First-principles data

Cl substituting for Ir at the coincidence interface of IrAl(110) with O-terminated α-quartz SiO2(0001) (most stable site, one solute atom per 1.27 nm², matched at 10:6 surface cells, rotated by 0°, SiO2 strained by 1.4% and -0.6%) was studied in DFT-r2SCAN (remark: an idealized interface, with no sites tried inside the SiO2; the partner has distorted; the host has moments that may be an artifact), where its shortest Cl-Ir distance from the solute equals 2.39 Å, its shortest Cl-O distance from the solute equals 3.03 Å, its shortest Cl-Al distance from the solute equals 3.18 Å, its shortest Cl-Si distance from the solute equals 3.29 Å, its q$_{Bader}$ of the Cl solute equals -0.46 e and its atomic volume of the Cl solute (Voronoi) equals 21.0 Å^3.